Computed values

Within r2SCAN, Fe3Co9Al4 (Pm-3m, no. 221) is found to have a compression modulus of 198 GPa. Within r2SCAN, BaLaRuGeO (P4/nmm, no. 129) is found to have a modulus of rigidity (G) of 33 GPa and a modulus of elasticity of 86 GPa. LaSI (Pbca, no. 61) was studied in r2SCAN, where its modulus of rigidity (G) equals 17 GPa and its modulus of elasticity equals 45 GPa. Within r2SCAN, Ba3Si6O12N2 (Cm, no. 8) is found to have a formation enthalpy of -2.79 eV atom⁻¹. BaTh2W6Si6C3 (P4/mmm, no. 123) was studied in r2SCAN, where its ρ equals 10.35 g/cm^3, its formation energy ΔE_cp relative to the most competing phases equals 164 meV/atom, its cohesive energy equals 6.49 eV atom⁻¹ and its density of states at the Fermi level equals 0.54 per eV per atom. Within r2SCAN, Na2Nb2MoO6 (C2221) is found to have a ρ of 5.51 g/cm^3, a formation energy ΔE_cp relative to the most competing phases of 40 meV/atom and a cohesive energy of 5.87 eV atom⁻¹. Within r2SCAN+U, interstitial H in Mg3VO4 (Pm-3m, no. 221) is found to have an interstitial hydrogen binding energy of -2.51 eV, a V(host + one H atom) − V(host) of 3.8 Å³ and a difference in total cell magnetic moment (with minus without one interstitial H atom) of 1 μ_B. Interstitial H in W4BeB4 (Cmcm, no. 63) was studied in r2SCAN, where its interstitial hydrogen binding energy equals -1.65 eV, its V(host + one H atom) − V(host) equals 2.9 Å³ and its difference in total cell magnetic moment (with minus without one interstitial H atom) equals 0.00 μ_B. Within r2SCAN+rVV10, EuIn15Te7Se16I (P1, no. 1) (remark: the magnetic order is undecided) is found to have a total magnetic moment per atom of 0.17 μB per atom. CdZn3Sn4N8 (P-4, no. 81) was studied in r2SCAN, where its formation enthalpy equals -0.02 eV atom⁻¹. Hf4TlGaPbN2 (Pmn2_1, no. 31) (compare: mixture) was studied in PBEsol against the same mixture relaxed again, where its formation energy with respect to competing phases (PBEsol) equals 87 meV/atom. Ga5Rh3GeO14 (R3, no. 146) was studied in r2SCAN, where its modulus of rigidity (G) equals 78 GPa and its modulus of elasticity equals 202 GPa.